DFT results

[DFT-r2SCAN] AgNi4Ta [F-43m, cubic]: V/N = 12.3 Å3/atom
[r2SCAN+U+rVV10] InMnF3 [P-1, triclinic]: principal EFG component V_zz at the Mn site = -2.44 ×10²¹ V/m², asymmetry parameter η of the Mn EFG tensor = 0.70, magnitude of e²qQ/h at the Mn site = 19.5 MHz, highest Mn NQR frequency = 5.42 MHz, principal EFG component V_zz at the In site = -7.26 ×10²¹ V/m², asymmetry parameter η of the In EFG tensor = 0.59
[r2SCAN shifted to the HSE06 gap] PuPtMgO6 [P-31c, trigonal]: index of refraction at 589 nm for light polarized perpendicular to the c-axis = 2.94, index of refraction for c-polarized light (589 nm) = 2.31
[DFT-r2SCAN] YbNaRb2F6 [R-3, rhombohedral]: magnetic moment = 0.00 μB per atom
[DFT-r2SCAN] AgPtIr [P4/nmm, tetragonal]: interband part of Im ε(ω) at a photon energy of 3 eV = 12, interband part of Im ε(ω) at a photon energy of 5 eV = 5.0
[DFT-r2SCAN] Ba6Pd2S [P21/c]: formation energy from the elements = -0.75 eV per atom
[DFT-r2SCAN] Mn3Nb2Si [P6_3/mmc, hexagonal]: g(E_F) = 0.83 per eV per atom
[r2SCAN shifted to the HSE06 gap] YBaSi4N7 [P6_3mc, hexagonal]: refractive index in the long-wavelength limit = 2.14, high-frequency relative permittivity = 4.60, RI at 589 nm = 2.19, long-wavelength birefringence = 0.007, Δn at 589 nm = 0.010, ν_d = 35
[DFT-r2SCAN] Ni4DyB [P6/mmm, hexagonal] (remark: 4f levels left out): computed band gap = 0.00 eV
[DFT-r2SCAN] Zn4CuPt5 [P4/mmm, tetragonal] (remark: metallic, and in good metals electrons carry most of the heat): K/μ = 2.95, longitudinal sound velocity = 4.35 km/s, transverse acoustic velocity = 2.10 km/s, average speed of sound = 2.36 km/s, θ_Debye = 292 K, theoretical minimum κ_L = 0.82 W m-1 K-1
[DFT-r2SCAN] Ta3Ca2Li2O10 [I4/mmm, tetragonal]: spectral width of the indefinite-permittivity range = 1.08 eV, average imaginary part of the interband relative permittivity (800–2500 nm) = 1.6
[r2SCAN+U+rVV10] Cs2KVBr6 [Fm-3m]: magnetic moment = 0.20 μB per atom